First-principles data

[r2SCAN+rVV10 with PBEsol's Born charges and ε∞] Ruddlesden-Popper Sr4Ti3O10, (001) film clamped to the lattice of SrMoO3, space group Aea2, the ideal Ruddlesden-Popper cell's axes a ≤ b, single domain at 0 K and fixed strain (remark: this method missed its lab check; the cell is polar, so this may be a frozen ferroelectric's response; its symmetry isn't settled): smallest eigenvalue of the static dielectric tensor = 30.3, intermediate principal static dielectric constant = 81.2, static relative permittivity ε_r (maximum principal value) = 154